{"compound": "monoclinic HfO2", "space_group": "P21/c", "system": "Al on Hf's site next to W on Hf's site, in its lowest form at each charge", "method": "DD-r²SCAN", "remark": "its two charges lie on unlike sites or axes; not checked against measurements", "(0/-1) thermodynamic transition level above the valence band edge [eV]": 4.20, "rate of change with pressure of E_T − E_V for the (0/-1) level [meV/GPa]": 19, "d(E_C − E_T)/dp, 0/-1 level [meV/GPa]": -12}
{"compound": "MgO", "system": "Ti_Mg-Ga_Mg complex, lowest-energy structure taken separately for each charge", "method": "DFT (r2SCAN)", "remark": "not checked against measurements", "(+1/-1) thermodynamic transition level above the valence band edge [eV]": 4.75, "rate of change with pressure of E_T − E_V for the (+1/-1) level [meV/GPa]": 38, "d(E_C − E_T)/dp, +1/-1 level [meV/GPa]": 23}
{"compound": "cubic ordered Mg0.75Cd0.25Te", "space_group": "P-43m", "system": "Pt_Mg defect, ordered alloy", "method": "hybrid DFT (HSE06)", "remark": "spin-orbit coupling matters here, and is left out; less sure for a partly filled d or f shell; the host's gap may be too narrow", "(+1/0) thermodynamic transition level above the valence band edge [eV]": 0.55, "(+1/0) thermodynamic transition level below the conduction band edge [eV]": 2.20, "(0/-1) thermodynamic transition level above the valence band edge [eV]": 1.54, "(0/-1) thermodynamic transition level below the conduction band edge [eV]": 1.21}
{"compound": "free-standing 2H-WSe2 monolayer with an Nb interstitial inside the layer", "method": "rev-vdW-DF2", "remark": "the same atoms are lower as another defect; such values missed their lab check", "(+1/0) thermodynamic transition level above the valence band edge [eV]": 0.83, "(+1/0) thermodynamic transition level below the conduction band edge [eV]": 0.77, "(+1/0) transition level referenced to vacuum [eV]": -4.48, "(0/-1) thermodynamic transition level above the valence band edge [eV]": 1.37, "(0/-1) thermodynamic transition level below the conduction band edge [eV]": 0.23, "(0/-1) transition level referenced to vacuum [eV]": -3.95}
{"compound": "HfSiO4", "space_group": "I41/amd", "system": "P on O's site", "method": "DD-RSH-CAM", "remark": "an unsure finite-size correction; this method missed its lab check", "(+7/+5) thermodynamic transition level above the valence band edge [eV]": 2.64, "(+7/+5) thermodynamic transition level below the conduction band edge [eV]": 6.25}
{"compound": "GaAs", "system": "v_As-Si_As complex, lowest-energy structure taken separately for each charge", "method": "DFT (r2SCAN)", "remark": "the pair may not be bound", "(0/-2) thermodynamic transition level above the valence band edge [eV]": 0.81, "rate of change with pressure of E_T − E_V for the (0/-2) level [meV/GPa]": -52, "d(E_C − E_T)/dp, 0/-2 level [meV/GPa]": 162}
{"compound": "luzonite Ga0.75Al0.25As", "space_group": "P-43m", "system": "Rh_Al defect, ordered alloy", "method": "G0W0 from r²SCAN + r²SCAN relaxation energies", "remark": "less sure for a partly filled d or f shell; a charge may not be stable; a lower state may be missing; not converged with the cell's size; not checked against measurements", "(+2/+1) thermodynamic transition level above the valence band edge [eV]": 0.22}
{"compound": "α-Al2O3", "space_group": "R-3c", "system": "H_i-C_O complex, net spin moment: 0 μB for charge +3, 1 μB for charge +2, metastable defect configuration for charge +2", "method": "HISS", "remark": "it has rearranged away from the named sites; one charge is never the lowest (negative U); this method missed its lab check", "(+3/+2) thermodynamic transition level above the valence band edge [eV]": 3.44, "(+3/+2) thermodynamic transition level below the conduction band edge [eV]": 6.01}
{"compound": "AlN", "system": "C_Al defect, N↑ − N↓ equivalent to 1 μB at q = +2 and 0 μB at q = +1", "method": "HISS", "remark": "this method missed its lab check", "(+2/+1) thermodynamic transition level above the valence band edge [eV]": 0.94, "(+2/+1) thermodynamic transition level below the conduction band edge [eV]": 5.67}
{"compound": "monoclinic Ga2O3", "system": "v_Ga-Hf_Ga complex, at Ga sites with 4 O neighbors (average 1.84 Å) and 4 O neighbors (average 1.84 Å), spin moment 2 μB in the +2 charge state and 1 μB in the +1 charge state", "method": "hybrid DFT (HSE06)", "remark": "one charge is never the lowest (negative U); the pair isn't bound at some charges", "(+2/+1) thermodynamic transition level above the valence band edge [eV]": 1.24, "(+2/+1) thermodynamic transition level below the conduction band edge [eV]": 2.97}
{"compound": "an extra W atom in amorphous Al3O3N", "system": "mean over cells' lowest sites", "method": "DFT (r2SCAN)", "remark": "not checked against measurements; a learned potential made the glass", "(+4/+3) thermodynamic transition level above the valence band edge [eV]": 1.27, "(+3/+1) thermodynamic transition level above the valence band edge [eV]": 2.25, "(+1/0) thermodynamic transition level above the valence band edge [eV]": 2.73}
{"compound": "MgZnO2", "space_group": "Pmc21", "system": "interstitial Ru, an ordered alloy", "method": "r²SCAN with HSE06 band edges", "remark": "a lower state may be missing; less sure for a partly filled d or f shell; a charge may not be stable; the host's gap may be too narrow", "(+1/0) thermodynamic transition level above the valence band edge [eV]": 3.08, "(+1/0) thermodynamic transition level below the conduction band edge [eV]": 0.79}
{"compound": "ordered Hf0.5Zr0.5O2", "space_group": "Pc", "system": "W_Hf-N_O complex, chemically ordered alloy, most stable configuration at every charge state", "method": "DD-r²SCAN", "remark": "not checked against measurements", "(+1/0) thermodynamic transition level above the valence band edge [eV]": 4.00, "rate of change with pressure of E_T − E_V for the (+1/0) level [meV/GPa]": 28, "d(E_C − E_T)/dp, +1/0 level [meV/GPa]": -15}
{"compound": "Si2CN4", "space_group": "Aea2", "system": "In on C's site", "method": "G0W0 from r²SCAN + r²SCAN relaxation energies", "remark": "the carriers may be the host's own; a charge may not be stable; the host's gap may be too narrow; not converged with the cell's size; not checked against measurements", "(-1/-2) thermodynamic transition level above the valence band edge [eV]": 4.96}
{"compound": "rutile TiO2", "space_group": "P42/mnm", "system": "Re on Ti's site, net spin 0 μB at charge +3 and 1 μB at charge +2", "method": "HISS", "remark": "depends on the cell's size; this method missed its lab check", "(+3/+2) thermodynamic transition level above the valence band edge [eV]": 2.08, "(+3/+2) thermodynamic transition level below the conduction band edge [eV]": 2.07}
{"compound": "Zn on In's site beside a vacancy of Se in free-standing monolayer InSe", "method": "dielectric-dependent range-separated hybrid r²SCAN", "remark": "such values missed their lab check", "(+1/0) thermodynamic transition level above the valence band edge [eV]": 1.34, "(+1/0) thermodynamic transition level below the conduction band edge [eV]": 1.84, "(+1/0) transition level referenced to vacuum [eV]": -5.60, "(0/-1) thermodynamic transition level above the valence band edge [eV]": 1.72, "(0/-1) thermodynamic transition level below the conduction band edge [eV]": 1.46, "(0/-1) transition level referenced to vacuum [eV]": -5.23}
{"compound": "4H-SiC", "system": "H_i-Ge_Si complex, Si_k site, net magnetic moment 1 μB when the charge is 0 and 0 μB when it is -1", "method": "hybrid DFT (HSE06)", "remark": "one charge is never the lowest (negative U); the pair isn't bound at some charges", "(0/-1) thermodynamic transition level above the valence band edge [eV]": 1.22, "(0/-1) thermodynamic transition level below the conduction band edge [eV]": 1.92}
{"compound": "alpha-quartz SiO2", "space_group": "P3221", "system": "Sn on Si's site next to a vacancy of O, in its lowest form at each charge", "method": "DFT (r2SCAN)", "remark": "not checked against measurements", "(0/-1) thermodynamic transition level above the valence band edge [eV]": 5.45, "rate of change with pressure of E_T − E_V for the (0/-1) level [meV/GPa]": 51, "d(E_C − E_T)/dp, 0/-1 level [meV/GPa]": 42}
{"compound": "wurtzite BeO", "space_group": "P6_3mc", "system": "B_Be defect, N↑ − N↓ equivalent to 0 μB at q = +1 and 1 μB at q = 0", "method": "DD-r²SCAN", "remark": "one charge is never the lowest (negative U)", "(+1/0) thermodynamic transition level above the valence band edge [eV]": 9.26, "(+1/0) thermodynamic transition level below the conduction band edge [eV]": 2.46}
{"compound": "cubic ordered Ga0.75Al0.25P", "space_group": "P-43m", "system": "F_P defect, ordered alloy", "method": "DD-RSH-CAM", "(+2/0) thermodynamic transition level above the valence band edge [eV]": 0.98, "(+2/0) thermodynamic transition level below the conduction band edge [eV]": 1.39}
{"compound": "monoclinic ZrO2", "system": "F_i-Cl_O complex, lowest-energy structure taken separately for each charge", "method": "DFT (r2SCAN)", "remark": "not checked against measurements", "(+2/0) thermodynamic transition level above the valence band edge [eV]": 0.68, "rate of change with pressure of E_T − E_V for the (+2/0) level [meV/GPa]": -35, "d(E_C − E_T)/dp, +2/0 level [meV/GPa]": 36}
{"compound": "cubic C", "space_group": "Fd-3m", "system": "v_C-v_C complex, N↑ − N↓ equivalent to 2 μB at q = 0 and 1 μB at q = -1", "method": "HISS", "remark": "the spin is unsure; may be a broken-symmetry spin state; this method missed its lab check", "(0/-1) thermodynamic transition level above the valence band edge [eV]": 2.75, "(0/-1) thermodynamic transition level below the conduction band edge [eV]": 3.26}
{"compound": "tetragonal ordered In0.5Al0.5P", "space_group": "P-4m2", "system": "H_i defect", "method": "hybrid DFT (HSE06)", "remark": "a lower state may be missing", "(+1/-1) thermodynamic transition level above the valence band edge [eV]": 1.26, "(+1/-1) thermodynamic transition level below the conduction band edge [eV]": 1.01}
{"compound": "Sc-for-S substitution in a freestanding 2H-phase MoS2 monolayer", "method": "dielectric-dependent range-separated hybrid r²SCAN", "remark": "such values missed their lab check", "(+1/0) thermodynamic transition level above the valence band edge [eV]": 0.83, "(+1/0) thermodynamic transition level below the conduction band edge [eV]": 1.92, "(+1/0) transition level referenced to vacuum [eV]": -5.82, "(0/-1) thermodynamic transition level above the valence band edge [eV]": 1.98, "(0/-1) thermodynamic transition level below the conduction band edge [eV]": 0.78, "(0/-1) transition level referenced to vacuum [eV]": -4.68}